We ran PET-OMAD-S (machine-learned potential) on the (001) surface plane of elemental cadmium (space group I4/mmm, No. 139) (7.2 Å thick layer) and found that its surface energy is 0.86 J/m2. When Cd (phase not stated) is measured, the mean surface energy is 0.67 J/m² (573 K).
When a sheet of HfSTe (space group P3m1) (2 layers) is calculated with PBE+D3(BJ), the cleavage energy is 0.45 J/m2.
We ran DFT (LDA) on VGaO₃ (space group R32, No. 155) and found that its density of states within about 0.4 eV of the Fermi level is 0.427 states/eV per atom, its spin polarisation near the Fermi level is 94.77 % and its largest spin moment on one atom is 1.793 μB.
We ran DFT-PBEsol on an In_Cd center in CdMg₃O₄ (space group Amm2, No. 38) (sublattice concentration 1/4) and found that its substitution energy is -0.28 eV.
We ran DFT-r2SCAN on Na3PN2O6 (space group Imm2) and found that its energy of formation is -1.26 eV/atom.
We ran DFT-PBEsol on the (010) surface of ZrTiSi2 (space group Pmc21) (15.5 Å film) (remark: doubtful: it includes the strain energy of another functional's geometry) and found that its surface energy is 2.63 J/m2.
We ran DFT-PBEsol on the (100) surface plane of CaLi₂ (space group I4/mmm, No. 139) (9.5 Å thick layer) and found that its surface energy is 0.55 J/m2.
We ran DFT-PBE on Pd₃PtGe₂Si₂ (space group Pm, No. 6) and found that its volume is 16.0 Å³/atom.